First-principles data

We ran DFT (PBEsol) on Ba3OS2 (P-3m1) and found that its mean electron effective mass is 0.43 electron masses. When GaGeTe (C2/m, No. 12) (ε_[100] = +1.5%, uniaxial) is calculated with r2SCAN+rVV10, the energy relative to the unstrained cell is 1.719 meV/atom and the uniaxial stress, positive in tension is 1.324 GPa. When Ni4MnGe3 (Im-3m) is calculated with DFT (PBEsol) (remark: not the ground state), the net magnetic moment is 0.48 μB per atom. We ran DFT (r2SCAN) on ScInGaN3 (P3m1, No. 156) (under 3 GPa pressure) (remark: without LO-TO splitting) and found that its highest zone-center phonon frequency is 648 cm⁻¹. When BaPtAu4 (Cmmm, No. 65) (under 1 GPa pressure) is calculated with SevenNet-0 (machine-learned potential), the volume is 22.2 Å³ per atom. When rock-salt SnS (Fm-3m, No. 225) is calculated with WC (remark: without LO-TO splitting), the highest zone-center phonon frequency is 43 cm⁻¹. When Mg4TaNbN6 (Cm, No. 8) ((100) plane strained biaxially by +2.4%, remaining dimensions unchanged) is calculated with DFT (PBEsol) (remark: without LO-TO splitting), the highest zone-center phonon frequency is 816 cm⁻¹. We ran MACE-MPA-0 (machine-learned potential) on Al4P3As (P-4m2) (-1% biaxial strain in the (001) plane) and found that its volume is 21.1 Å³ per atom. We ran DFT (r2SCAN) on chalcopyrite AgInSe2 (I-42d, No. 122) ((110) plane strained biaxially by +1.5%, remaining dimensions unchanged) and found that its energy relative to the unstrained cell is 4.310 meV/atom and its mean in-plane stress, positive in tension is 1.588 GPa. We ran hybrid DFT (HSE06) on AlWCN (P3m1, No. 156) and found that its density of states within about 0.2 eV of the Fermi level is 0.192 states/eV per atom and its mean Fermi velocity is 5.055 10⁵ m/s. When Zr4GeSn3 (P-43m) is calculated with SCAN (remark: doubtful: it includes the strain energy of another functional's geometry), the formation energy is 0.45 eV per atom. We ran PET-MAD-S 1.6 (machine-learned potential) on MgZrN2 (I41/amd) and found that its volume is 11.4 Å³ per atom. We ran DFT (PBEsol) on Ti2Rh (I4/mmm, No. 139) and found that its volume is 14.8 Å³ per atom. We ran DFT (PBEsol) on PtRhSi (F-43m) and found that its elastic Debye temperature is 358.4 K. We ran PET-OMat-S (machine-learned potential) on NbTa7 (P4/mmm) and found that its lowest optical phonon at the zone centre (negative if imaginary) is 84.31 cm⁻¹. We ran MACE-MPA-0 (machine-learned potential) on Sn7S2Se2Te3 (C2/m, No. 12) and found that its formation energy is -0.36 eV per atom.